DFT results

Ge2STe3 (space group Cm), +1.6% biaxial strain in the (001) plane by LDA (remark: doubtful: a label or description may not fit the structure that was computed) => lowest optical phonon at the zone centre (negative if imaginary) 50.09 cm⁻¹
orthorhombic LaYCu2 (space group Amm2) by PBEsol => lowest optical phonon at the zone centre (negative if imaginary) 91.02 cm⁻¹, electron-phonon coupling constant λ 0.673, electrons' mean free path at 300 K 2.743 nm
Re3Al2Si4 (space group C2) by PET-MAD-S 1.6 (machine-learned potential) => lowest optical phonon at the zone centre (negative if imaginary) 109.9 cm⁻¹
orthorhombic titanium orthosilicate (TiSiO4) (space group Cmmm) by N12 => lowest optical phonon at the zone centre (negative if imaginary) 51.58 cm⁻¹
trigonal GaAl5SbAs5 (space group P3m1), -4.5% (0001) biaxial strain, out-of-plane dimension fixed by GFN1-xTB (tight binding) => lowest optical phonon at the zone centre (negative if imaginary) -51.39 cm⁻¹
rhombohedral strontium carbonate (SrCO3) (space group R3m) by PBEsol => lowest optical phonon at the zone centre (negative if imaginary) 117.5 cm⁻¹, mean electronic relative permittivity 2.908, long-wavelength refractive index (mean over directions) 1.705, birefringence (extraordinary less ordinary index) -0.209; vs experimental value: SrCO3 (aragonite type, Pnma): refractive index 1.62 (average over the principal directions); SrCO3 (strontianite, Pnma): size of the birefringence 0.15 (single crystal, at 589 nm)
rhombohedral Mg2Hg3STe4 (space group R3m) by PBEsol => lowest optical phonon at the zone centre (negative if imaginary) 14.45 cm⁻¹
tetragonal KCd2GaSe4 (space group I-4) by r²SCAN => lowest optical phonon at the zone centre (negative if imaginary) 30.94 cm⁻¹
orthorhombic Li2GeSSe2 (space group Imm2) by PET-OMat-S (machine-learned potential) => lowest optical phonon at the zone centre (negative if imaginary) 45.23 cm⁻¹
tetragonal W2Nb2Si7Ge (space group I4mm) by PET-MAD-S 1.6 (machine-learned potential) => lowest optical phonon at the zone centre (negative if imaginary) 147.2 cm⁻¹
tetragonal AgGa2Ge (space group P4/mmm) by PET-OMAD-S (machine-learned potential) => lowest optical phonon at the zone centre (negative if imaginary) 17.84 cm⁻¹
NbTe2Cl2 (space group C2/m) by rVV10 => lowest optical phonon at the zone centre (negative if imaginary) 64.01 cm⁻¹
monoclinic Sn2Ge3S2Te3 (space group Cm), +1% [100] uniaxial strain, lateral dimensions fixed by HSE06 => lowest optical phonon at the zone centre (negative if imaginary) 35.47 cm⁻¹
BaPt2Zn2 (space group I4/mmm) by r²SCAN => lowest optical phonon at the zone centre (negative if imaginary) 63.87 cm⁻¹
Sn5Si2C (space group P3m1) by HSE06 => lowest optical phonon at the zone centre (negative if imaginary) 35.01 cm⁻¹
YScSbAsO8 (space group I-4m2) by PBEsol => lowest optical phonon at the zone centre (negative if imaginary) 61.51 cm⁻¹, mean electronic relative permittivity 4.147, long-wavelength refractive index (mean over directions) 2.037, birefringence (extraordinary less ordinary index) 0.148
tetragonal ScAuAg (space group I4mm), [110] axis strained uniaxially by -1% by HSE06 => lowest optical phonon at the zone centre (negative if imaginary) 109.2 cm⁻¹
trigonal Rh3As2 (space group P-3m1) by SevenNet-0 (machine-learned potential) => lowest optical phonon at the zone centre (negative if imaginary) -41.78 cm⁻¹
rhombohedral germanium(II) selenide (GeSe) (space group R-3m), keeping the GeTe lattice by LDA => lowest optical phonon at the zone centre (negative if imaginary) 44.55 cm⁻¹
Ca2PdH4 (space group I4/mmm) by PBEsol => lowest optical phonon at the zone centre (negative if imaginary) 125.5 cm⁻¹
orthorhombic scandium monosilicate (Sc2SiO5) (space group Cmc21) by HSE06 => lowest optical phonon at the zone centre (negative if imaginary) 130.4 cm⁻¹
FrKF2 (space group R-3m) by PBEsol => lowest optical phonon at the zone centre (negative if imaginary) 63.13 cm⁻¹, mean electronic relative permittivity 2.410, long-wavelength refractive index (mean over directions) 1.552, birefringence (extraordinary less ordinary index) -0.037
TiVRuC (space group P-3m1) by MACE-MPA-0 (machine-learned potential) => lowest optical phonon at the zone centre (negative if imaginary) 53.13 cm⁻¹
trigonal Ga4P2AsSb (space group P3m1), [1-100] axis strained uniaxially by +1% by PBEsol => lowest optical phonon at the zone centre (negative if imaginary) 39.77 cm⁻¹